{"formula": "monoclinic Ca4MgSn3", "sg": "C2/c", "case": "neutral V_Mg center, 32-atom simulation cell", "xc": "HSE03", "N(E) within ~0.4 eV of EF [states/eV per atom]": 0.632}
{"formula": "orthorhombic Nb2Pd", "sg": "Fmmm", "case": "Ti_Nb center, 1/18 substitution", "xc": "PBEsol", "N(E) within ~0.4 eV of EF [states/eV per atom]": 0.788}
{"formula": "SrCaNH", "sg": "Imma", "xc": "HSE06", "ΔE_mix vs. Fd-3m Sr2NH and Fd-3m Ca2NH [meV per atom]": 20.19}
{"formula": "Hf3FeRh2", "sg": "P4/mmm", "case": "(110) surface, 8.8 Å film", "xc": "PBEsol+DMFT", "largest long-lived d-shell local moment in the paramagnetic state [μ_B]": 0.374, "max. d-shell μ_inst [μ_B]": 1.751, "quasiparticle mass enhancement": 1.208}